Computed values

| crystal | case | functional | remark | result |
|---|---|---|---|---|
| glassy MgSiO3 | reaction Mg-O + NH3 → Mg-NH2 + H-O of one molecule with one Mg-O bond, at one 1.88 Å bond picked for a low product, with the attacked Mg bonded to 4 O, and the leaving O to 1 Si and 2 Mg at angles of 118° and 119° to the bond, before the molecule comes | r2SCAN+rVV10 | a learned potential made the glass | Bader charge of the attacked Mg 1.68 e; Bader charge of the leaving O -1.63 e |
| glassy CaMgSi2O6 | reaction Mg-O + HF → Mg-F + H-O of one molecule with one Mg-O bond, at one 1.92 Å bond picked for a low transition state, with the attacked Mg bonded to 5 O, and the leaving O to 1 Si, 1 Mg and 1 Ca at angles of 119° and 131° to the bond, in the product | r2SCAN+rVV10 | a learned potential made the glass; other bonds change too; the molecule falls apart with no barrier; the attacked bond doesn't fully break | Bader charge of the attacked Mg 1.70 e; Bader charge of the leaving O -1.53 e; Bader charge of the molecule's F -0.86 e; Bader charge of the transferred H 0.69 e |